GGA-PBEsol gives PdCu3Ca2Ge2P2 [#5] (+1.6% biaxial strain in the (001) plane) a N(E) within ~0.2 eV of EF of 0.261 states/eV per atom, an E(ε) − E(0) of 3.889 meV atom⁻¹ and an avg. in-plane stress (+ = tension) of 2.473 GPa.

HSE predicts that Ag3Co6Ru [#156] (+2.4% uniaxial strain along [1-100]) has a N(E) within ~0.2 eV of EF of 0.328 states/eV per atom, a spin polarization around the Fermi energy of -27.50 % and a maximum atom-resolved spin moment of 2.371 μB.

r²SCAN gives IrHgSe4 [P2/m] a N(E) within ~0.2 eV of EF of 0.449 states/eV per atom.

r²SCAN predicts that Zr3MgC [#221] has a N(E) within ~0.2 eV of EF of 0.478 states/eV per atom.

rev-vdW-DF2 predicts that P [R-3m] (started as C2/m) has a N(E) within ~0.2 eV of EF of 0.149 states/eV per atom and a total energy with respect to the R-3m structure of 0.00 meV atom⁻¹.

r²SCAN predicts that Mg2ZnTi [#123] has a N(E) within ~0.2 eV of EF of 0.781 states/eV per atom and a Fermi-surface average of vF of 3.463 10⁵ m/s.

MS-PBEl gives Pt2LaSrP2 [#164] (+2% biaxial strain in the (0001) plane, other dimensions held) a N(E) within ~0.2 eV of EF of 0.210 states/eV per atom, an E(ε) − E(0) of 15.11 meV atom⁻¹ and an avg. in-plane stress (+ = tension) of 5.447 GPa.

AM05 gives Rh2CoSe6 [C2/m] a N(E) within ~0.2 eV of EF of 0.298 states/eV per atom.

GGA-PBEsol predicts that TiMn4Mo [F-43m] (remark: doubtful: the average over energy may be far from the value at the Fermi level itself, and can even change the other way) has a N(E) within ~0.2 eV of EF of 1.599 states/eV per atom.

LDA gives GaPt [#221] a N(E) within ~0.2 eV of EF of 0.434 states/eV per atom and a Fermi-surface average of vF of 7.664 10⁵ m/s.

HISS predicts that Zr2B3 [Cmcm] (+2% uniaxial strain along [001], other dimensions held) has a N(E) within ~0.2 eV of EF of 0.204 states/eV per atom, an E(ε) − E(0) of 7.746 meV atom⁻¹ and a uniaxial tensile stress (negative in compression) of 10.76 GPa.

BLYP gives AuSrGe2 [#63] (-1% biaxial strain in the (001) plane) a N(E) within ~0.2 eV of EF of 0.391 states/eV per atom.

LDA gives TaB2 [#191] (on the lattice of CrB2) a N(E) within ~0.2 eV of EF of 0.207 states/eV per atom and a Fermi-surface average of vF of 11.90 10⁵ m/s.

GGA-PBEsol gives Ta4B3P [#166] (on the lattice of Ta4C3P) a N(E) within ~0.2 eV of EF of 0.426 states/eV per atom.

OFR2 predicts that Ni3Hf2Si4 [#164] (on the lattice of Ti2Ni3Si4) has a N(E) within ~0.2 eV of EF of 0.422 states/eV per atom.

HSE gives PbGeSi [#164] (+2.4% biaxial strain in the (0001) plane, other dimensions held) a N(E) within ~0.2 eV of EF of 0.390 states/eV per atom, an E(ε) − E(0) of 8.566 meV atom⁻¹ and an avg. in-plane stress (+ = tension) of 1.970 GPa.